## CrAu$_{5}$ (No. 65)
r²SCAN results
logarithmic volume derivative of the magnetic moment: 0.15
bulk modulus (K): 143 GPa

## Ag$_{4}$Hg$_{3}$Sn$_{2}$Se$_{9}$ (No. 1)
r2SCAN+rVV10 results
formation energy: -0.2 eV/atom